Computed values

Compound  Space group  Case  Method  Remark  Result
Y2ZnIn  Fm-3m  (110) surface, 5.1 Å film  TM  -  DOS near E$_{F}$ (about ±0.2 eV) 1.049 states/eV per atom
Zr3Ga5  Cmcm  Ti substituting for Zr (9-fold site), 1 in 12  vdW-DF2  -  DOS near E$_{F}$ (about ±0.4 eV) 0.443 states/eV per atom
BaN3Cl  P21/m  (010) surface, 4.4 Å film  HSE06  -  EA 1.59 eV
PuSi(001)  Pnma  5.6 Å thick film  r2SCAN  -  DOS near E$_{F}$ (about ±0.2 eV) 0.921 states/eV per atom; spin polarization around the Fermi energy 96.88 %; largest atomic spin magnetic moment 5.502 μB
HfZr$_{2}$Ru$_{3}$Co$_{3}$Al$_{3}$  Imm2  -  r2SCAN  -  E$_{form}$ -0.65 eV per atom
Pt$_{2}$NiCu$_{5}$  Pmmm  neutral vacancy on the copper sublattice (site 3 of 4), 32-atom supercell, referenced to the pure elements  vdW-DF-cx  doubtful: it includes the strain energy of another functional's geometry  formation enthalpy 1.82 eV
Hf4C3N  -  (110) film, about 11 Å thick ({100} on the underlying cubic axes), with Ge for the outermost C  HSE06  -  computed band gap 0.00 eV
TaNbVC$_{2}$  R3m  silicon dopant on a carbon site (next to 3 Ta and 3 V), site fraction 1/14  r2SCAN  -  substitutional energy 3.16 eV
Sr$_{3}$Ca$_{4}$Zn(110)  P4/mmm  5.5 Å thick film  r2SCAN  -  DOS near E$_{F}$ (about ±0.2 eV) 1.153 states/eV per atom
CoNiCu$_{6}$Al$_{4}$  C2/m  -  PBEsol  -  magnetization M 0.16 μB/atom
NiAgCu$_{2}$In$_{2}$(11$\bar{2}$0)  P3m1  4.4 Å thick film  HISS  -  work function φ 4.19 eV
Sc$_{3}$PdGa$_{5}$  P31m  neutral vacancy on the scandium sublattice, 27-atom supercell, referenced to the pure elements  r2SCAN  -  formation enthalpy 3.28 eV